Calculated properties

DFT-r2SCAN gives gallium vacancy near the heterointerface of pseudomorphic Al0.5Ga0.5N grown on GaN(0001) (3.6 Å into GaN off interface 1, the Ga polar face (0001) of GaN abutting Al0.5Ga0.5N, 4 N bonds, Fermi level at the valence-band edge of GaN, Ga referenced to α-Ga) (remark: one site in one model; not checked against measurements) a formation energy (charge 0) of 7.44 eV, a formation energy (charge -1) of 8.37 eV, a formation energy (charge -2) of 9.70 eV and a formation energy (charge -3) of 11.44 eV.
DFT-HSE06 gives a Ge dangling bond (backed by two Ge and one Si) with added SH near the interface of SiO2 on relaxed Si0.25Ge0.75(001) (in the Si0.25Ge0.75, 0.5 Å away from interface 2) (remark: one site in one model; the passivant also bonds to other atoms; its rebonding leaves an atom further out short of a bond; its depth differs with its charge) a net spin moment (charge state +1) of 1 μB and a largest Hirshfeld spin of one atom, on Ge (charge state +1) of 0.56 μB.
r2SCAN+rVV10 gives an Al atom (in a molecule with no bond to the surface; bonded to O and 2 C) of intact adsorbed AlMe2(OiPr) on H/Ru(0001) (1 ML, fcc hollow) (adsorbate coverage of 0.99 per nm²) (remark: at best metastable, as a reacted form is lower) a bond length Al-O of 1.71 Å, a bond length Al-C of 1.95 Å and a height above the adsorbate-free surface's top heavy atom of 3.5 Å.
optB88-vdW//rev-vdW-DF2 predicts that Si2H6 on Co/Si-terminated CoSi(100) with 3.4 preadsorbed CH2CHCH2 per nm² (supercell area of 1.17 nm²) (remark: the same calculation in rev-vdW-DF2 missed its lab check on clean surfaces; the layer rearranges into a higher form than its reference, and a lower one may exist; an adsorbed state may be short-lived; it may split as it lands) has an adsorption energy (negative if bound) of -1.49 eV and a change in adsorption energy from the clean surface (positive if weaker) of 0.56 eV.
HISS gives the Ti-Be pair (Ti_Si–Be_Si) in 4H-silicon carbide (hk configuration on Si sites, total magnetic moment 2 μ_B for q = 0 and 1 μ_B for q = -1) (remark: the spin is unsure; such values missed their lab check) a relaxation energy (charge 0, from the geometry of charge -1) of 0.46 eV, a Huang Rhys factor (charge 0, from the geometry of charge -1) of 7.9, an effective phonon energy (charge 0, along the 0/-1 configuration coordinate) of 51 meV, a relaxation energy (charge -1, from the geometry of charge 0) of 0.74 eV, a Huang Rhys factor (charge -1, from the geometry of charge 0) of 9.1 and an effective phonon energy (charge -1, along the 0/-1 configuration coordinate) of 78 meV.
DD-PBE0 on HSE06 geometries gives the F-F pair (F_O–F_O) in monoclinic zirconia (charge +1, spin 1/2, on the O site with 3 Zr at a mean 2.09 Å and the O site with 3 Zr at a mean 2.09 Å, about C1 symmetry, nucleus: Zr with 7 O at 2.07 to 2.27 Å, 3.28 Å from the atom with the most spin) (remark: not checked against measurements) a quadrupole coupling eQVzz/h of ⁹¹Zr of -16.9 MHz.
RPBE on r2SCAN geometries gives Ni incorporated on the Ru sublattice in cubic RuTi (#221) (element-rich limits at μ_i = μ_i(pure element) or where a vacancy formation energy reaches zero, other compounds neglected) (remark: not checked against measurements) a solution energy (Ru-rich, Ni from bulk Ni) of 1.04 eV and a solution energy (Ti-rich, Ni from bulk Ni) of -0.44 eV.
r2SCAN+rVV10 with HSE06 band edges predicts that interstitial Co in 1T-hafnium disulfide (atoms exchanged with reservoirs of the pure elements) (remark: a lower state may be missing; not checked against measurements) has a formation energy with Fermi level in mid gap of -0.28 eV and a most stable charge with Fermi level in mid gap of 1 e.
ωB97M-V/SMD//B3LYP-D4 gives the second transition state in the aqueous cleavage of the Si-Si bond of Si(SiH3)3-SiH3 (a cluster model of silicon) by water (helped by NH3) (3 further explicit waters, etchant at 1 mol/L, associative path; at this point: Si-Si breaks) a Si-Si Wiberg bond order (bond to the leaving group) of 0.37, an intrinsic atomic orbital charge on the central Si of 0.41 e and an intrinsic atomic orbital charge on the leaving Si of -0.10 e.
PBEsol ΔSCF on r2SCAN+rVV10 geometries gives a C atom (in C4H13HfN2O; bonded to 3 H and N; one of 4 alike) of the adsorbed product of the step O-Hf(NMe2)3* + H2O → O-Hf(NMe2)2(OH)* + HNMe2 (earlier: Hf(NMe2)4 binds at O-H and loses NMe2 as HNMe2) on hydroxylated (001) surface of monoclinic HfO2 with 7.6 bridging OH groups per nm² (adsorbate coverage of 0.95 per nm²) (remark: its lab check passed, but had no case like this; the product may have lower forms) a core-level C 1s binding energy (from the vacuum level of the adsorbate-free surface, calibrated to one measured line) of 290.51 eV.
optB86b-vdW on r2SCAN geometries predicts that chromium impurity atoms dissolved in cubic hafnium carbide (#225) (element-rich limits at μ_i = μ_i(pure element) or where a vacancy formation energy reaches zero, other compounds neglected) (remark: the same calculation in r2SCAN missed its lab check; this route is in doubt) has an equilibrium activation energy of diffusion by Hf vacancies, from its most stable site (Hf-rich) of 12.12 eV and an equilibrium activation energy of diffusion by Hf vacancies, from its most stable site (C-rich) of 10.70 eV.
B3LYP-D4/C-PCM gives the second transition state in the aqueous cleavage of the Ge-Ge bond of GeH(OH)2-GeH3 (a cluster model of germanium) by OH⁻ with N(CH3)4⁺ (3 further explicit waters, etchant at 1 mol/L, its parts already together, associative path; at this point: Ge-Ge breaks) a Ge-Ge distance (bond to the leaving group) of 3.357 Å and a magnitude of the imaginary frequency of 55 cm-1.
RPBE on r2SCAN geometries gives Cd incorporated on the C sublattice in hexagonal molybdenum monocarbide (#187) (remark: not checked against measurements) a solution energy (against bulk Cd and diamond) of 9.51 eV.
r2SCAN+rVV10 with PBEsol's Born charges and ε∞ predicts that rock-salt MgO with 2 B in place of Mg and 1 vacant Mg site in a 16 f.u. cell (lowest arrangement found, stress-free, space group Fmm2, pseudocubic axes a ≤ b ≤ c, single domain at 0 K and fixed strain) (remark: this method missed its lab check; r2SCAN+rVV10 misses the rise in permittivity seen in real (Be,Mg)O films) has a lowest principal static permittivity of 8.14, a middle principal static permittivity of 8.62 and a highest principal static permittivity of 11.3.
r2SCAN + T-matrix and Boltzmann transport gives interstitial Zn in zinc-blende gallium antimonide (1e20 neutral defects per cm³ at 300 K, in the relaxation time approximation) (remark: this method missed its lab check) a phonon frequency (below which 50% of the heat is carried) of 0.98 THz and a phonon mean free path (below which 50% of the heat is carried) of 320 nm.
LAK on r2SCAN geometries predicts that a hydroxyl's O at interstitial H (charge -1; with two electrons trapped on metals) in amorphous In-Ga-Zn oxide (In:Ga:Zn = 2:1:3) (remark: such values missed their lab check; a learned potential made the glass; most sites may ionize in a larger cell; some sites aren't minima in HSE06; most sites include a lasting rearrangement of the glass; most sites are probably less stable than at charge +1) has a size of the quadrupole coupling C_Q of ¹⁷O (mean over 29 sites) of 5.21 MHz, a size of the quadrupole coupling C_Q of ¹⁷O (lowest of 29 sites) of 1.58 MHz, a size of the quadrupole coupling C_Q of ¹⁷O (highest of 29 sites) of 7.89 MHz, a scatter (1σ) of the size of the quadrupole coupling C_Q of ¹⁷O (over 29 sites) of 1.47 MHz, a size of the quadrupole coupling C_Q of ¹⁷O (mean over the 5 sites where it's bonded to 2 In and 1 Zn) of 4.52 MHz and a size of the quadrupole coupling C_Q of ¹⁷O (mean over the 6 sites where it's bonded to 1 In and 2 Zn) of 5.90 MHz.
DFT-r2SCAN gives cadmium impurity atoms dissolved in cubic trimolybdenum silicide (#223) (element-rich limits at μ_i = μ_i(pure element) or where a vacancy formation energy reaches zero, other compounds neglected) (remark: not checked against measurements; this route is in doubt) an equilibrium activation energy of diffusion as an interstitial, from its most stable site (Mo-rich) of 9.02 eV and an equilibrium activation energy of diffusion as an interstitial, from its most stable site (Si-rich) of 7.70 eV.
optB88-vdW//rev-vdW-DF2 gives the surface reaction CpH(ads) → Cp(ads) + H(ads) on RuAl(110) with Al/Ru termination (remark: not checked against measurements) a reaction energy (each species adsorbed separately) of -0.25 eV.
ωB97M-V/SMD//B3LYP-D4 gives the cleavage of the Ga–N bond by aqueous F⁻ in the Ga(NH2)2(NH3)-NHGa(NH2)2(NH3) cluster model of GaN (3 added explicit waters, c(etchant) = 1 mol/L, via initial addition of the new group to the metal) (remark: this method missed its lab check; the metal has fewer neighbors than in many solids, so may react far more easily than its film; the metal may hold too few waters; ωB97M-V's barriers on metals are below measured ones; forms with a further bridge, which can be much lower, were left out) a Gibbs energy barrier at 25 °C (largest rise from the reactants or any minimum reached first) of 51.3 kJ/mol and a log10 of the Eyring rate per bond in s⁻¹ (25 °C, 1 mol/L of etchant) of 3.8.
rev-vdW-DF2//r2SCAN+rVV10 gives the reaction Cl(g) → Cl(surface) on clean In0.5Ga0.5As(110) surface after uptake of 1.4 Cl atoms/nm² (1.46 nm² supercell) (remark: r2SCAN+rVV10 missed its lab check on metals; a rebuilt layer, which a real surface needn't reach; the alloy is an ordered stand-in) a mean reaction energy (from zero up to this coverage) of -3.16 eV.
TASK gives interstitial Si near the interface of SiO2 on Si(001) (model 3) (4.2 Å into amorphous SiO2 from interface 1, bonded to 4 O at charge +2 and to 3 O + 1 Si at charge 0) (remark: one site in one model; one charge is only metastable; the defect moves or rebonds away from this site; the same calculation in HSE06 missed its lab check) a transition level above valence band of Si (+2/+1) of -1.77 eV and a transition level above valence band of Si (+1/0) of -0.19 eV.
r2SCAN on HSE06 geometries gives Pd incorporated on the Ti sublattice in rutile titanium dioxide (charge +2, spin 1, about Cs symmetry, nucleus: Ti with 6 O at 1.82 to 2.18 Å, 2.18 Å from the atom with the most spin, mean of 2 alike) (remark: a lower, rearranged state exists) a net spin on the atom (in its Voronoi cell) of -0.018 electrons.
TASK on r2SCAN geometries gives α-Ga2O3:Ti (R-3c) with 1.56% of Ga replaced by Ti (6.5 × 10^20 cm^-3) (periodic array of neutral dopants, undoped r2SCAN lattice, site symmetry 1, no SOC) (remark: not checked against measurements; another form is close in energy, and other methods may prefer it) a shift of the valence band edge on doping (aligned at the host's cores) of -0.008 eV, a spectral weight kept by the valence band edge of 99 %, a share of the valence band edge on Ti of 0.1 %, a spin splitting of the valence band edge (minority minus majority) of 0.000 eV, a shift of the conduction band edge on doping (aligned at the host's cores) of 0.052 eV and a spectral weight kept by the conduction band edge of 99 %.
PBEsol on HSE06 geometries predicts that the H-W pair (H_i–W_Hf) in HZO (#7) (polar orthorhombic phase, Hf and Zr in alternate (001) planes, charge +1, spin 1, about C1 symmetry, nucleus: Zr with 7 O at 2.03 to 2.27 Å, 3.37 Å from the atom with the most spin) has a net spin on the atom (in its Voronoi cell) of 0.011 electrons.
detailed balance with unit sticking on optB88-vdW//rev-vdW-DF2 predicts that the ScCl3 adsorbate on a Sc/Si-terminated ScSi(010) slab (bulk axes c < a < b) (remark: the same calculation in rev-vdW-DF2 missed its lab check on binding energies) has a log10 of the desorption rate constant in s⁻¹ (200 °C) of -25.5, a log10 of the desorption rate constant in s⁻¹ (300 °C) of -18.1 and a log10 of the desorption rate constant in s⁻¹ (400 °C) of -12.8.
r2SCAN-D4/SMD//B3LYP-D4 predicts that the H3PO4-aided aqueous reaction of water with the SiGe model cluster Si(GeH3)2(OH)-GeH3 that breaks the Si–Ge bond (adduct-free direct pathway, 1 M etchant, 3 added explicit waters) (remark: this method missed its lab check; ωB97M-V's barriers for Ge and SiGe are far above those from measured etch rates) has a Gibbs energy barrier at 25 °C (largest rise from the reactants or any minimum reached first) of 94.4 kJ/mol and a log10 of the Eyring rate per bond in s⁻¹ (25 °C, 1 mol/L of etchant) of -3.8.
ωB97M-V//ωB97X-D3(BJ) predicts that the gas-phase dissociation In(OH)(Me-amd)2⁺ → In(Me-amd)2⁺ + OH (Me-amd: N,N'-dimethylacetamidinato) (remark: not checked against measurements) has a dissociation energy at 0 K of 1.72 eV.
PBE0-D3(BJ)//ωB97X-D3(BJ) predicts that an intermediate of the gas-phase reaction Ru(cyclo[CHCHCHCHN])(EtCp) + Si(OH)3(Si(OH)3) → Ru(cyclo[CHCHCHCHN])(Si(OH)3) + Si(OH)3(cyclo[C(CH2CH3)CHCHCHCH]) (singlet, whose only reacting bonds are the old Ru-C and the new Ru-Si; second reactant: a molecular model of an oxygen vacancy, which is an Si-Si bond; surface modeled: silica) (remark: not checked against measurements) has an enthalpy at 298 K relative to the separated reactants of -12.2 kJ/mol.
harmonic transition-state theory on r2SCAN+rVV10//rev-vdW-DF2 predicts that Ta(CH3O)5(NH2)* decomposition to Ta(CH3O)5* and NH2* over the N-terminated (10-11) facet of epsilon-TaN (remark: the same calculation in rev-vdW-DF2 missed its lab check on barriers) has a log10 of the forward rate constant in s⁻¹ (200 °C) of 10.0, a log10 of the forward rate constant in s⁻¹ (300 °C) of 10.5, a log10 of the forward rate constant in s⁻¹ (400 °C) of 10.9 and a log10 of the backward rate constant in s⁻¹ (300 °C, per site at unit coverages) of -9.4.
DFT-r2SCAN predicts that an excess nitrogen atom in a-Ti35Al15N50 (individual cell, highest-lying saddle on the easiest path for long-range transport, Ti at 1.81, 1.98, 2.23 Å, zero-point vibrational energy omitted) (remark: not checked against measurements; exchange with the host's own atoms wasn't searched, and may be easier; for H in metallic glasses such barriers are mostly above the measured ones; a learned potential made the glass) has an activation energy of permeation (per atom, from N2 gas) of 1.12 eV and an activation energy of diffusion of 3.28 eV.
DFT-r2SCAN predicts that an unsupported (110) film with a thickness of 0.48 nm, made of orthorhombic zirconium disilicide (#63) (8 atomic layers, symmetric Si termination, as-cut d_12 = 0.37 Å to the subsurface Si layer, T = 300 K, I ∥ [1-10]) (remark: not checked against measurements; partly reconstructed from the ideal cut) has a ballistic conductance per width (Fermi level shifted by -0.2 eV) of 1.84 G₀/nm, a ballistic conductance per width (Fermi level shifted by -0.1 eV) of 1.95 G₀/nm, a ballistic conductance per width (Fermi level shifted by +0.1 eV) of 2.10 G₀/nm and a ballistic conductance per width (Fermi level shifted by +0.2 eV) of 2.17 G₀/nm.
r2SCAN molecular dynamics predicts that the recoil ejection of AlF from the surface of restructured form of amorphous Al2O3 with F (one run with AlF recoiling as a unit at an initial 18.28 eV along the outward normal, bound to the surface by 3 Al–O bonds, its Al starting 1.40 Å below the uppermost atom, 1.11 nm² supercell at 0 K) (remark: a learned potential made the glass) has a kinetic energy of the AlF along the normal (at 6.18 fs) of 16.69 eV, a kinetic energy of the AlF along the normal (at 12.52 fs) of 13.50 eV, a kinetic energy of the AlF along the normal (at 19.33 fs) of 10.15 eV, a kinetic energy of the AlF along the normal (at 28.59 fs) of 6.77 eV, a kinetic energy of the AlF along the normal (at 38.4 fs) of 5.10 eV and a kinetic energy of the AlF along the normal (at 49.38 fs) of 4.03 eV.